First-principles data

1. tetragonal TaMo2Be2(001) slab (P4/mbm), slab: large: r2SCAN adsorption energy of N by r2SCAN -3.08 eV, adsorption energy of O by r2SCAN -2.80 eV, adsorption energy of N less that of O by r2SCAN -0.283 eV
2. tetragonal Dy4Cu3Sb8(001) slab (I-42m): r2SCAN adsorption energy of N by r2SCAN 0.00 eV